First-principles data

* Si (space group Fd-3m), Si PKA, bonded to 4 Si, 144-atom cell at 0 K, kicked about 3° off [211], 22° from pointing at a bonded neighbour, on a line that passes 0.9 Å from the Si atom 2.2 Å ahead, one trajectory after a recoil of 15.7 eV: RPBE on r2SCAN geometries (remark: not checked against measurements) trajectory maximum of E_pot − E_pot(perfect crystal) 12.46 eV
* loss of H⁻ from HOBr on gas-phase electron attachment to leave neutral BrO: CCSD(T)//ωB97X-D3(BJ) (remark: not checked against measurements) thermochemical threshold at 0 K 3.41 eV
* the reaction MoOF* → MoF* + O* on Mo(110) precovered with 8.9 C per nm², 1.12 nm² cell: rev-vdW-DF2 (remark: this method missed its lab check on clean surfaces' barriers; the surface itself rearranges; the layer rearranges into a higher form than its reference, and a lower one may exist; an adsorbed state may be short-lived; the layer has a lower arrangement that the search missed; may include a further rebuilding of the surface) activation energy from the adsorbed reactant 0.22 eV
* unimolecular gas-phase decomposition of ZrF4(NH3) to ZrF4 + NH3: ωB97M-V//ωB97X-D3(BJ) (remark: not checked against measurements) bond dissociation energy D_0 0.96 eV
* ordinary Al–O bond in the vicinity of the interface of amorphous Al2O3 on amorphous SiO2, 0.6 Å into the amorphous Al2O3 from interface 1, total charge 0, reaction: Al-O + H2O → Al-OH + H-O: HISS + transition-state theory with a kT/h prefactor (remark: one path at one site in one model; the bonds that change differ from those named; an end point may not be fully relaxed; more than one step, with one saddle converged; not checked against measurements) log10 kf (kf in s⁻¹, ZPE-corrected) at 125 °C -1.9, log10 kf (kf in s⁻¹, ZPE-corrected) at 400 °C 4.4
* a-Si3N4 with 4.3 NH2/nm² and 4.3 NH/nm², reaction N-H* + HfCl4 → N-HfCl3* + HCl at a full inhibitor layer of 1,2,4-triazole (bound by triazole + NH2* → C2H2N3* + NH3; 3.4 per nm²), less one molecule per cell,, 1.16 nm² cell: rev-vdW-DF2//r2SCAN+rVV10 (remark: not checked against measurements; its edge-sharing tetrahedra may be unusually reactive; one patch of a glass that a learned potential made; the slab has a lower form) reaction energy from the separated reactants to the adsorbed products 0.43 eV, reaction energy between isolated reactants and isolated products 0.65 eV
* dissociative ionization of gas-phase FeOCl by electron impact to give FeO⁺ + Cl + 2e⁻: PBE0-D3(BJ)//ωB97X-D3(BJ) (remark: not checked against measurements; a ground state's spin is unsure) thermochemical threshold at 0 K 12.62 eV
* adsorbate-free Cu(111) surface, ordered monolayer of the alcohol C8H18O (R-OH → RO* + ½ H2, R = octyl), 5.21 molecules per nm², 2 per cell: rev-vdW-DF2 (remark: this kind of calculation missed its lab check; such changes were mostly too negative) work function shift ΔΦ on coating -1.51 eV
* ZB InP, Ba_In center: r2SCAN+rVV10 Bader charge on Ba for defect charge state q = +1 1.36 e, Bader charge on Ba for defect charge state q = 0 1.31 e, Bader charge on Ba for defect charge state q = -1 1.30 e
* adsorbate-free Au(111) surface, ordered monolayer of the thiol C2H6S (R-SH → RS* + ½ H2, R = ethyl), 3.92 molecules per nm², 2 per cell: rev-vdW-DF2 (remark: this kind of calculation missed its lab check; without the metal adatoms that real thiolates bind; such changes were mostly too negative; without the herringbone reconstruction) work function shift ΔΦ on coating -1.40 eV
* H⁺ release from [Ru(C2H7NO)(H2O)4]³⁺ to form [Ru(C2H6NO)(H2O)4]²⁺ in aqueous solution, ligand, in any protonation state: ethanolamine: ωB97M-V/C-PCM//B3LYP-D4 with no outer waters and a literature proton hydration energy (remark: the same calculation in ωB97M-V/SMD missed its lab check) acidity constant pK_a at 25 °C -14.3
* amorphous InGaZnO4 of low density (5.53 g/cm³), Ga atom (neighbours O at 1.80, 1.81 and 1.82 Å; nearest metal Zn at 2.96 Å; 1.92 Å from the defect) at an O vacancy (charge +1; the missing O was bonded to 2 In, 1 Ga and 1 Zn; nearest metals Zn at 1.7 Å, Ga at 1.9 Å, In at 2.3 Å, In at 2.7 Å and Zn at 3.8 Å): r²SCAN (remark: a learned potential made the glass; this form is never the stable one in HSE06) atomic s spin population ρs in the PAW sphere 0.009 electrons, on-site p spin magnetisation within the PAW radius 0.030 electrons, d component of the site-projected spin magnetisation (PAW sphere) 0.014 electrons
* Al(N(CH3)2) adsorbed on Al-terminated Al3Ta(110): rev-vdW-DF2 (remark: this method missed its lab check) E_form using solid Al and CH4, NH3 and H2 gases as references 1.22 eV
* Pca2_1 Hf0.5Zr0.5O2:W with 12.5% W and 6.25% charge-compensating vacancies, both on the cation sublattice, stress-free, one quasi-random Zr14Hf12W4O64 cell: r2SCAN+rVV10 (remark: the polar phase is strongly distorted) mean strain-clamped static permittivity, electronic plus ionic 26.2, static dielectric constant for E ∥ a (long axis), clamped cell 23.0, clamped static relative permittivity along b 26.1, clamped static relative permittivity along the polar axis c 29.6
* Cu(hfac)2 adsorbed on Al-terminated θ-CuAl2(001) precovered with 2.7 CH3 per nm², 1.83 nm² cell, hfac: hexafluoroacetylacetonate: r2SCAN+rVV10//rev-vdW-DF2 (remark: the same calculation in rev-vdW-DF2 missed its lab check on clean surfaces; the surface itself rearranges; it may split as it lands) adsorption energy E_ads (negative = bound) -6.44 eV, change in adsorption energy relative to the clean surface (positive = weaker binding) 0.07 eV
* gas-phase HfCl3Br fragmenting into HfCl3 and atomic bromine: r2SCAN-D4//ωB97X-D3(BJ) (remark: not checked against measurements) bond dissociation energy D_0 4.57 eV
* Si-terminated (112) slab of tetragonal MoSi2 with Zr substituted at one Si site 0.5 Å below the surface, Zr relaxes off the site: BEEF-vdW on rescaled rev-vdW-DF2 geometries (remark: the same calculation in rev-vdW-DF2 missed its lab check on pure metals) Zr_Si defect formation energy with chemical potentials from solid Zr and solid Si -0.23 eV, segregation energy E_seg with respect to the same type of site at a depth of 4.4 Å (negative if this site is favoured) -1.57 eV
* dissociation of adsorbed cyclo[CCCH2CH2CHCHCH2CH] into cyclo[CCCH2CH2CCHCH2CH]* and H* on Rh(211): rev-vdW-DF2 stretched C-H bond length in the TS geometry (bond breaking) 1.72 Å, abs(ν_imag) at the TS, rigid slab 760 1/cm, total net Bader charge of the adsorbed species in the TS geometry -0.50 e, ΔE_ZPE‡ for the forward reaction -0.20 eV
* one Ni atom on free-standing pristine monolayer 1H-WSe2, at 6% biaxial tension: HSE06+rVV10 on r2SCAN+rVV10 geometries (remark: not checked against measurements) permeation barrier across the sheet, referenced to the landing site 0.79 eV
* OH-terminated amorphous HfO2 (6.7 OH nm⁻²), methoxo(methyl)bis(methylcyclopentadienyl)hafnium adsorbed on a full inhibitor layer of acetic acid (bound by AcOH + OH* → C2H3O2* + H2O; 6.7 per nm²), 1.19 nm² cell: transition-state theory on r2SCAN+rVV10 (remark: not checked against measurements; one patch of a glass that a learned potential made; with estimated vibrations) molecular desorption activation energy from the local Arrhenius slope at 250 °C 0.76 eV, log10 of the pre-exponential factor for molecular desorption in s⁻¹ at 250 °C 18.8, log10 of the first-order rate constant for molecular desorption in s⁻¹ at 150 °C 9.6, log10 of the first-order rate constant for molecular desorption in s⁻¹ at 250 °C 11.4, log10 of the first-order rate constant for molecular desorption in s⁻¹ at 350 °C 12.6
* an SnS-type monolayer of GeS, at +2% biaxial strain, relaxed from a polar start: r²SCAN (remark: not checked against measurements) σ_2D along the armchair direction (tensile > 0) 0.57 N/m, 2D stress σ along the zigzag direction (σ > 0 for tension) 1.23 N/m
* amorphous-phase HfF4, top Hf atom (originally bonded to 6 F) carrying 3 Br (the surface has 3 F fewer), 1.39 nm² cell: r2SCAN+rVV10 (remark: a state may be metastable; one site of one small amorphous model) Bader charge q of the hafnium atom 2.56 e, combined Bader charge of the ligands -1.68 e, outward displacement Δz of the hafnium atom 0.07 Å, shortest bond distance from the Hf atom to the surface 2.04 Å, number of unbroken bonds between the Hf atom and the surface 3
* gaseous Ir(C2H5)(EtCp)I: ωB97X-D3(BJ) electric dipole moment 5.77 D
* zircon-type HfSiO4, B_Hf center: r²SCAN nearest-neighbour B–O distance, charge state -1 1.38 Å, B dopant offset from the lattice site at q = -1 1.41 Å
* the gas-phase reaction Sn(NEtMe)4 + H2S → Sn(NEtMe)3(SH) + HNEtMe: ωB97M-V//PBE0-D3(BJ) (remark: not checked against measurements) ΔH_298K for the reaction -63.3 kJ mol⁻¹, Gibbs free energy of reaction at 298 K and 1 bar -74 kJ mol⁻¹, Gibbs free energy of reaction at 500 K and 1 bar -81 kJ mol⁻¹, Gibbs free energy of reaction at 700 K and 1 bar -89 kJ mol⁻¹
* intact Si–Si bond close to the Si4O5N2/Si(001) interface, 1.0 Å into the Si from interface 1, total charge 0, reaction: among the atoms of Si-Si + HCl, a step that breaks Si-Si and Cl-H and forms Si-H, Si-Cl and Si-H: HISS (remark: one path at one site in one model; not checked against measurements) ΔE_rxn 0.30 eV
* amorphous In-Ga-Zn oxide (In:Ga:Zn = 1:4:1), O atom (bonded to 2 Ga and 1 Zn at 1.81 to 1.88 Å), defect-free, quenched sample 1: HSE06 on r2SCAN geometries (remark: such values missed their lab check; a learned potential made the glass) C_Q(¹⁷O) 5.05 MHz
* amorphous In-Ga-Zn oxide (In:Ga:Zn = 1:1:2), Zn atom (bonded to 4 O; to 5 O without the defect; 3.67 Å from the defect) at interstitial H (charge -1; as a hydroxyl; nearest metals Zn at 2.4 Å, Ga at 2.6 Å, Ga at 2.7 Å, Zn at 3.0 Å and Ga at 3.0 Å): HSE06 on r2SCAN geometries (remark: such values missed their lab check; a learned potential made the glass; metals trap two of the electrons, and in HSE06 such forms are almost never as stable as charge +1) electric quadrupole interaction constant C_Q(⁶⁷Zn) -30.7 MHz
* ZrCl4 adsorbed on α-cristobalite SiO2(101) with a mixed termination of 2.4 trimethylsiloxy and 2.4 OH nm⁻², coverage 0.61 per nm², intact: r2SCAN+rVV10 (remark: distant slab atoms move, so it may depend on the cell's size; one of several forms of this termination) Q_Bader(adsorbate), net -0.02 e, E_vac(after adsorption) − E_vac(before adsorption) 0.47 eV
* GaN in the flat-layer P6_3/mmc-type hexagonal structure (planarity imposed), 4.17% of cation sites occupied by Gd, stress-free, one quasi-random Ga46Gd2N48 cell: HSE06 on r2SCAN+rVV10 geometries (remark: not checked against measurements; 4f levels left out) ΔEv relative to wurtzite (anion alignment) 0.58 eV, lowest unoccupied level relative to that of the wurtzite phase, aligned at the anions -0.05 eV
* amorphous In-Ga-Zn-O (In:Ga:Zn = 2:2:1), O atom (bonded to 1 In and 2 Ga at 1.81 to 2.09 Å), defect-free, quenched sample 2: HSE06 on r2SCAN geometries (remark: such values missed their lab check; a learned potential made the glass) C_Q(¹⁷O) 5.34 MHz
* [Ge(C2O4)(OH)3(H2O)]- in aqueous media, distorted octahedral, singlet, ligand bound by 2 carboxyl O; ligand, in any protonation state: oxalate: ωB97M-V/SMD//B3LYP-D4 with no outer waters ε_HOMO -10.225 eV, energy of the lowest unoccupied molecular orbital (which may be diffuse) 0.671 eV, ΔE_solv (continuum model) -300.6 kJ mol⁻¹, μ (center-of-mass origin) 11.79 D